{"formula": "Zr at the bcc Mo Σ17 (530)[001] symmetric tilt grain boundary", "case": "areal solute density 1/0.87 nm⁻²", "xc": "r2SCAN", "remark": "this method missed its lab check", "impurity segregation energy from substitutional solution in bulk molybdenum, energetically most favourable site (negative if bound) [eV]": -0.72}